Calculated properties

A (11-20) slab of ordered In<sub>0.2</sub>Al<sub>0.8</sub>P<sub>0.6</sub>Sb<sub>0.4</sub> [R3m] (6.2 Å thick) was studied in SOGGA (remark: doubtful: it includes the strain energy of another functional's geometry), where its E<sub>surf</sub> equals 0.72 J/m2. Within HSE, the (101) surface of CaCu4Zn4 [I4/m] (15.1 Å film) (remark: doubtful: it includes the strain energy of another functional's geometry) is found to have an E<sub>surf</sub> of 1.09 J/m2.